First-principles data

We ran rev-vdW-DF2 on BHOC(CH3)(CHC(CH3)(O)) on the (111) surface of platinum and found that its minimum adsorbate–surface B–Pt distance is 2.16 Å, its minimum adsorbate–surface C–Pt distance is 2.10 Å, its minimum adsorbate–surface O–Pt distance is 2.18 Å, its B–H bond distance in the adsorbate is 1.22 Å, its B–O bond distance in the adsorbate is 1.38 Å and its r_max(O–C), adsorbate-internal bonds is 1.41 Å.